First-principles data

LaBrI2 [Cmcm], +1.5% biaxial strain in the (010) plane / rVV10 / strain energy 3.272 meV per atom / half-trace of the in-plane stress tensor (compression negative) 0.913 GPa
Ga2TaAsO8 [Cmmm], -2.4% biaxial strain in the (010) plane / PET-MAD-S 1.6+D3(BJ) (machine-learned potential) / strain energy 24.55 meV per atom / half-trace of the in-plane stress tensor (compression negative) -17.07 GPa
CdIn2SiO6 [R3], +2.25% biaxial strain in the (0001) plane, other dimensions held / DFT (r2SCAN) / strain energy 16.89 meV per atom / half-trace of the in-plane stress tensor (compression negative) 9.977 GPa
Cs3TlF4 [R3m], +2% biaxial strain in the (0001) plane / PET-MAD-S 1.6 (machine-learned potential) / strain energy 1.843 meV per atom / half-trace of the in-plane stress tensor (compression negative) 0.551 GPa
CuInSSe [I212121], -2.25% uniaxial strain along [001], other dimensions held / CHGNet 0.3.0 (machine-learned potential) / strain energy 2.107 meV per atom / uniaxial stress σ (positive in tension) -1.271 GPa
ordered Sn0.5Si0.5O2 [I-4], +3% biaxial strain in the (001) plane / rigid-ion Morse (force field) (remark: doubtful) / strain energy 7.336 meV per atom / half-trace of the in-plane stress tensor (compression negative) 1.732 GPa
LaPtIn3 [I4mm], +1% biaxial strain in the (001) plane / PET-OMAD-S (machine-learned potential) (remark: doubtful: it relaxed to a cell whose proportions differ from the given one's by over 8%) / strain energy 1.533 meV per atom / half-trace of the in-plane stress tensor (compression negative) 0.987 GPa
cubic CdSe [F-43m], +1.5% uniaxial strain along [110] / N12 / strain energy 0.807 meV per atom / uniaxial stress σ (positive in tension) 0.693 GPa
Si5C [I-4m2], +0.75% biaxial strain in the (001) plane / PET-OMAD-S (machine-learned potential) / strain energy 1.022 meV per atom / half-trace of the in-plane stress tensor (compression negative) 1.309 GPa
Ni2AuGa [P4/mmm], -2.4% biaxial strain in the (001) plane / PET-OMat-S (machine-learned potential) / strain energy 9.132 meV per atom / half-trace of the in-plane stress tensor (compression negative) -4.826 GPa
Ta2Co [I4/mcm], +1% biaxial strain in the (110) plane / hybrid DFT (HSE06) / strain energy 2.002 meV per atom / half-trace of the in-plane stress tensor (compression negative) 2.128 GPa
Ni5AuSn6 [R-3], -2.25% biaxial strain in the (0001) plane / SevenNet-l3i5 (machine-learned potential) / strain energy 8.872 meV per atom / half-trace of the in-plane stress tensor (compression negative) -3.392 GPa
Li4HF3 [Pm-3m], +0.75% shear strain between [110] and [001] / DFT (LDA) / strain energy 0.092 meV per atom / shear stress 0.507 GPa
ordered In0.25Al0.25Ga0.5Te0.25Se0.75 [Cm], +0.8% biaxial strain in the (100) plane / rVV10 / strain energy 0.891 meV per atom / half-trace of the in-plane stress tensor (compression negative) 0.616 GPa
wurtzite GaN, +2% biaxial strain in the (11-20) plane / BEEF-vdW / strain energy 10.14 meV per atom / half-trace of the in-plane stress tensor (compression negative) 6.874 GPa
ordered CdSnAs0.5Sb1.5 [C2], +3% uniaxial strain along [100], other dimensions held / DFT-PBEsol / strain energy 6.085 meV per atom / uniaxial stress σ (positive in tension) 1.964 GPa
ordered PbSe0.5Te0.5 [R-3m], +3% biaxial strain in the (0001) plane, other dimensions held / GFN1-xTB (tight binding) / strain energy 30.62 meV per atom / half-trace of the in-plane stress tensor (compression negative) 5.513 GPa
In5NP3As [Imm2], -1% uniaxial strain along [100] / r2SCAN+D3(BJ) / strain energy 0.718 meV per atom / uniaxial stress σ (positive in tension) -0.983 GPa
SnGe3Se3Te [Pm], -0.8% biaxial strain in the (001) plane / r2SCAN+rVV10 / strain energy 0.869 meV per atom / half-trace of the in-plane stress tensor (compression negative) -0.681 GPa
ZnGa2SiAs4 [I-42m], +2% biaxial strain in the (100) plane, other dimensions held / OFR2 / strain energy 8.446 meV per atom / half-trace of the in-plane stress tensor (compression negative) 3.247 GPa
ilmenite-type MgGeO3, -3% uniaxial strain along [0001], other dimensions held / DFT (r2SCAN) / strain energy 8.917 meV per atom / uniaxial stress σ (positive in tension) -10.00 GPa
ordered Mg0.4Hg0.2Zn0.4Se [R3m], +3% uniaxial strain along [11-20] / DFT (r2SCAN) / strain energy 3.752 meV per atom / uniaxial stress σ (positive in tension) 1.558 GPa
rhombohedral KNbO3 [R3m], +1% biaxial strain in the (10-10) plane / DFT (LDA) / strain energy 1.721 meV per atom / half-trace of the in-plane stress tensor (compression negative) 2.218 GPa
ordered Mg0.5Zn0.5O [P4/nmm], +1.5% uniaxial strain along [100] / DFT-PBEsol / strain energy 1.525 meV per atom / uniaxial stress σ (positive in tension) 3.571 GPa
BiSbO3 [Pna21], +3% uniaxial strain along [100] / SevenNet-0 (machine-learned potential) / strain energy 2.147 meV per atom / uniaxial stress σ (positive in tension) 1.245 GPa
GaAlN2 [R3m], +0.5% uniaxial strain along [11-20] / PET-OMat-S (machine-learned potential) / strain energy 0.287 meV per atom / uniaxial stress σ (positive in tension) 1.557 GPa
Li2TeIBr5 [Cm], -1% uniaxial strain along [100] / PET-OMat-S+D3(BJ) (machine-learned potential) / strain energy 0.325 meV per atom / uniaxial stress σ (positive in tension) -0.353 GPa
hexagonal-diamond Ge [P63/mmc], +2% uniaxial strain along [1-100], other dimensions held / optB88-vdW / strain energy 3.396 meV per atom / uniaxial stress σ (positive in tension) 2.265 GPa
InGa5Sb6 [P3m1], -3% biaxial strain in the (10-10) plane, other dimensions held / r2SCAN+D3(BJ) / strain energy 23.66 meV per atom / half-trace of the in-plane stress tensor (compression negative) -4.574 GPa
wurtzite BeO [P63mc], -1% uniaxial strain along [1-100] / Tersoff (force field) / strain energy 1.022 meV per atom / uniaxial stress σ (positive in tension) -4.447 GPa
Hf2CN4 [P-3m1], +1% uniaxial strain along [0001] / DFT (r2SCAN) / strain energy 1.014 meV per atom / uniaxial stress σ (positive in tension) 2.859 GPa
Cd2Zn3S3Se2 [Imm2], +3% biaxial strain in the (010) plane / MACE-MPA-0+D3(BJ) (machine-learned potential) / strain energy 13.88 meV per atom / half-trace of the in-plane stress tensor (compression negative) 3.175 GPa